Calculated properties

ωB97M-V/SMD//B3LYP-D4 gives the first intermediate in the aqueous cleavage of the Ge-Ge bond of Ge(GeH3)(OH)F-GeH3 (a cluster model of germanium) by HF (3 further explicit waters, etchant at 1 mol/L, associative path; at this point: adduct) a Ge-Ge Wiberg bond order (bond to the leaving group) of 0.93, an intrinsic atomic orbital charge on the central Ge of 0.99 e and an intrinsic atomic orbital charge on the leaving Ge of 0.25 e. ωB97M-V/SMD//B3LYP-D4 predicts that the second transition state of OH⁻-induced Ge-Ge bond cleavage in the Ge cluster model Ge(GeH₃)(OH)₂-GeH₃ in aqueous solution (6 further explicit waters, etchant at 1 mol/L, associative path; at this point: Ge-Ge breaks) has a Ge-Ge Wiberg bond order (bond to the leaving group) of 0.24, an intrinsic atomic orbital charge on the central Ge of 1.26 e and an intrinsic atomic orbital charge on the leaving Ge of -0.34 e. ωB97M-V/SMD//B3LYP-D4 gives Ge(OH)₂F–GeH₃ in an aqueous environment (starting structure, before any attack on the bond at the dash) a Ge-Ge Wiberg bond order (bond to the leaving group) of 0.90, an intrinsic atomic orbital charge on the central Ge of 1.41 e, an intrinsic atomic orbital charge on the leaving Ge of 0.30 e, a HOMO energy of -10.371 eV and a LUMO energy (may be a diffuse state) of 0.717 eV. ωB97M-V/SMD//B3LYP-D4 gives the third transition state in the aqueous oxidation of the Ge-Ge bond of Ge(OH)3-GeH3 (a cluster model of germanium) by peracetic acid with HF (3 further explicit waters, etchant at 1 mol/L, its parts already together, multistep oxidation; at this point: Ge-O forms) a Ge-Ge Wiberg bond order (bond to the leaving group) of 0.90, an intrinsic atomic orbital charge on the central Ge of 1.33 e, an intrinsic atomic orbital charge on the leaving Ge of 0.33 e and a Ge-O Wiberg bond order (forming bond) of 0.13.